According to PBE0-D3(BJ)//ωB97X-D3(BJ), the gas-phase dissociative ionization e⁻ + GeMe2Br → GeMe2 + Br⁺ + 2 e⁻ (remark: not checked against measurements; a structure keeps a stray imaginary mode) has a thermochemical threshold energy at 0 K of 14.46 eV. According to r²SCAN+rVV10, the reaction P-O + HCl → P-Cl + H-O of one molecule with one P-O bond in phosphosilicate glass (PSG) with P:Si = 1:8 (Si32P4O74 model) (transition state of attack on P bonded to 4 O at one representative 1.56 Å bond, leaving O bonded to 1 P and 1 Si, 144° bond angle at that O) (remark: the glass is a bond-switching model; other bonds change too; the highest of 2 saddles; a higher saddle may lie on the way) has a Bader charge of the attacked P of 3.58 e, a Bader charge of the leaving O of -1.59 e, a Bader charge of the molecule's Cl of -0.58 e and a Bader charge of the transferred H of 0.69 e. At the r²SCAN+rVV10 level, a ferroelectric Pca2_1 HfO2(001) film sandwiched between Ti-terminated TiN(111) electrodes under short-circuit conditions (film of 8 cation layers, rocksalt TiN strained to the film lattice, monodomain with sharp interfaces, P relative to cubic fluorite, layers numbered from one interface to the other in the direction of P) (remark: not checked against measurements) shows a mean cation Bader charge in cation plane 7 of 2.64 e and a mean cation Bader charge in cation plane 8 of 1.89 e. At the HSE level, O interstitial in amorphous In-Ga-Zn-O (In:Ga:Zn = 1:2:1) (at a site where it rests at charge 0 as a peroxide ion, with O bonded to Zn at 2.08 Å, Ga at 2.17 Å, In at 2.22 Å, and O bonded to Ga at 2.12 Å, In at 2.18 Å) (remark: a learned potential made the glass; not checked against measurements, and a related check on crystals missed; a single hole may be bound too weakly; one site in one model; a lower form of another sort isn't counted) shows an effective correlation energy U of -1.17 eV. According to PBEsol ΔSCF on r²SCAN+rVV10 geometries, an O atom (bonded to Mo, and to Co of the surface) of intact adsorbed MoO2Cl2 on clean Co(0001) surface (areal coverage of 1.19 per square nanometer) (remark: its lab check passed, but had no case like this; partly dissociated, with a bond stretched by over 18%; at best metastable, as a reacted form is lower) has a core-level O 1s binding energy (from the Fermi level, calibrated to one measured line) of 530.25 eV. At the LAK + Landauer transport level, the Σ13 (431)[-111] symmetric tilt grain boundary in fcc Al (remark: the same calculation in r2SCAN missed its lab check) shows a specific resistance of 0.383 fΩ m², a mean electron reflection probability of 34.2 % and a Landauer conductance per area of 0.8928 ×10¹⁵ S/m². According to PBEsol ΔSCF on r²SCAN+rVV10 geometries, an O atom (bonded to 3 Mo of the surface) of reacted CO2 (split into O (on Mo) and CO (on Mo)) on clean Mo(110) surface (areal coverage of 0.89 per square nanometer) (remark: not checked against measurements; other products may be lower) has a core-level O 1s binding-energy shift (relative to O bonded to C in gaseous CO2, after adding the adsorbate-free surface's work function) of -6.14 eV. At the HISS level, an O vacancy near the interface of amorphous Al2O3 on amorphous InGaZn4O7 (0.4 Å into the amorphous Al2O3 from interface 2, total charge +2, reaction: H in the O vacancy + H on a nearby anion → the vacancy + H2) (remark: one path at one site in one model; more than one step, with one saddle converged; not checked against measurements) shows a forward barrier of 0.95 eV and a reverse barrier of 0.22 eV. According to r²SCAN ΔSCF on r²SCAN+rVV10 geometries, a surface O atom (bonded to Si, and to Hf of the adsorbate; 0.3 Å below the adsorbate-free surface's top heavy atom) beside the adsorbed product of the step O-Hf(NEtMe)3* + iPrOH → O-Hf(NEtMe)2(OiPr)* + HNEtMe (earlier: Hf(NEtMe)4 binds at O-H and loses NEtMe as HNEtMe) on α-cristobalite SiO2(101) with 4.9 single silanols per nm² (coverage 0.61 per nm²) (remark: its lab check passed, but had no case like this; the product may have lower forms) has a core-level O 1s binding energy (from the vacuum level of the adsorbate-free surface, calibrated to one measured line) of 536.37 eV, a core-level O 1s binding-energy shift (relative to the substrate's own line) of -1.60 eV, an initial-state part of the O 1s shift (relative to the substrate's own line) of -0.93 eV and a final-state (screening) part of the O 1s shift (relative to the substrate's own line) of -0.67 eV. According to rev-vdW-DF2//PBE0-D3(BJ), the gas-phase reaction MoF5 → MoF4 + F has a reaction enthalpy at 298 K of 463.8 kJ/mol. According to DD-r²SCAN, the Li–H complex (Li_Zn–H_i) in InGaZnO4 (IGZO) (space group P2/m) (ordered cation arrangement, most stable geometry at each charge q) (remark: not checked against measurements) has a transition level above valence band (+1/0) of 0.73 eV, a pressure coefficient of the transition level's height above the valence band (+1/0) of -22 meV/GPa and a pressure coefficient of the transition level's depth below the conduction band (+1/0) of 45 meV/GPa. At the r²SCAN level, the Σ59 (553)[1-10] symmetric tilt grain boundary in rock-salt TaC (remark: not checked against measurements) shows a work of separation to the crystal's plain, relaxed faces of 5.32 J/m² and a work of cleaving the perfect crystal on the boundary's planes of 7.50 J/m². At the LAK on r²SCAN geometries level, an O atom (bonded to 1 Ga and 3 Zn; 3.85 Å from the defect) at interstitial H (charge +1; as a hydroxyl; nearest metals Zn at 2.3 Å, Zn at 2.4 Å, Ga at 2.5 Å, Zn at 2.5 Å and Zn at 2.6 Å) in gallium zinc oxide (amorphous, 1 Ga per 2 Zn) (remark: such values missed their lab check; a learned potential made the glass) shows a quadrupole coupling C_Q of ¹⁷O of 2.48 MHz. According to RPBE//rev-vdW-DF2, *SiF4 → *SiF3 + *F on Mo3Si(110) (Si-terminated) (remark: the reactant is unbound in this method, so this means little) has an activation barrier from the adsorbed reactant of 1.05 eV. According to r²SCAN+rVV10, isopropoxodimethylaluminium adsorbed on a full inhibitor layer of bis(dimethylamino)dimethylsilane (bound by SiMe2(NMe2)2 + H* → SiC4H12N* + C2H7N; 1.8 per nm²) on a-Al2O3 slab with 7.2 surface OH per nm² (slab cell with a surface area of 1.11 nm²) (remark: not checked against measurements; one patch of a glass that a learned potential made; the slab has a lower form) has a molecular adsorption energy (negative if bound) of -1.96 eV. At the LAK on r²SCAN geometries level, a Ga atom (with a share of the trapped electrons; neighbours O at 1.88, 1.91 and 1.95 Å; nearest metal Ga at 2.44 Å; 3.81 Å from the defect) at interstitial H (charge -1; as a hydroxyl; nearest metals Ga at 2.4 Å, Ga at 2.5 Å, Ga at 2.5 Å, Ga at 2.6 Å and Ga at 2.7 Å) in amorphous Ga2O3 (remark: such values missed their lab check; a learned potential made the glass; metals trap two of the electrons, and in HSE06 such forms are almost never as stable as charge +1; includes a lasting rearrangement of the glass; the sign means little, as η is near 1) shows a quadrupole coupling C_Q of ⁷¹Ga of -20.3 MHz and a field-gradient asymmetry η of 0.99.